We ran rev-vdW-DF2//r2SCAN+rVV10 on CO on aminated m-HfO$_{2}$(001) (3.8 bridging NH$_{2}$ and 3.8 bridging OH per nm²) (adsorbed as the whole molecule, 0.95 per square nanometre) (remark: not checked against measurements; the surface is metastable, as it has a lower form) and found that its adsorption energy (negative if bound) is -0.38 eV.

When a F interstitial defect in alpha-quartz SiO$_{2}$ (ground-state structure at each charge state q) is calculated with DD-r2SCAN (remark: not checked against measurements), the charge-state transition level (-1/0) referenced to the VBM is 3.91 eV, the pressure dependence of the (0/-1) level above E$_{V}$, d(E$_{T}$ − E$_{V}$)/dP is -21 meV/GPa and the pressure coefficient of the (0/-1) transition level relative to the conduction band, as depth below the CBM is 150 meV/GPa.

When an In atom (with a share of the trapped electrons; neighbours O at 2.15, 2.15, 2.28 and 2.35 Å; nearest metal In at 2.94 Å; 2.03 Å from the defect) at an O vacancy (charge 0; the missing O was bonded to 2 In and 2 Ga; nearest metals In at 2.0 Å, In at 2.0 Å, Ga at 2.1 Å, Ga at 2.5 Å and Ga at 3.1 Å) in a-In-Ga-O (cation ratio In:Ga = 1:5) is calculated with r2SCAN meta-GGA (remark: a learned potential made the glass), the s-electron gain inside the atomic sphere vs. the same atom with no defect is 0.13.

We ran one-shot HSE06 on r2SCAN+rVV10 orbitals and geometries on a cubic AlN (100) slab model (rock salt, Fm-3m, 4 cation layers, no substrate) (unpassivated) (remark: this method missed its lab check; the k-mesh can miss a band edge) and found that its ionisation potential from the bulk valence band maximum averaged over the two faces is 5.36 eV.

We ran scalar-relativistic LDA on a two-atom system of uncharged Si and Ta in free space (energies in the center-of-mass system, collision at zero impact parameter, lowest state found) (remark: not checked against measurements; lacks spin-orbit coupling, which matters here) and found that its distance of closest approach at 1 eV is 1.699 Å, its distance of closest approach at 3 eV is 1.639 Å, its distance of closest approach at 10 eV is 1.496 Å, its distance of closest approach at 30 eV is 1.285 Å and its distance of closest approach at 100 eV is 1.028 Å.

When non-polar orthorhombic (Pbcn) Hf0.75Zr0.25O2 (stress-free, one quasi-random Hf24Zr8O64 cell) is calculated with r2SCAN+rVV10, the ECN(Hf) is 5.9, the mean bond distance of Hf to its bonded neighbours is 2.082 Å, the ECN(Zr) is 5.8, the mean bond distance of Zr to its bonded neighbours is 2.095 Å, the ECN(O) is 2.9 and the mean bond distance of O to its bonded neighbours is 2.085 Å.

We ran r2SCAN meta-GGA on V_O near the a-HfO$_{2}$/a-Al$_{2}$O$_{3}$ interface (0.1 Å into the amorphous Al2O3 from interface 1, total charge 0, reaction: the O vacancy + H2 → 2 H on its cations) (remark: one path at one site in one model; may include a change elsewhere in the stack; not checked against measurements) and found that its FS energy referenced to the separated reactants, neutral site and gas-phase H$_{2}$ is -1.81 eV.

We ran HSE06 (relaxed in HSE06) on absorbed moisture (a single H2O, molecular or as two -OH groups) in amorphous indium-gallium-zinc oxide with a metal atom ratio of 1:3:2 (at a site beside a void where it rests at charge 0 as two hydroxyls, with O bonded to Ga at 1.91 Å, Zn at 2.05 Å, and O bonded to Zn at 2.03 Å, Zn at 2.06 Å, In at 2.17 Å, Fermi level at the conduction band minimum, against water vapour) (remark: a learned potential made the glass; not checked against measurements, and a related check on crystals missed; without dispersion; one site in one model; includes a lasting rearrangement of the glass) and found that its formation energy of the defect in the 0 charge state is -1.18 eV.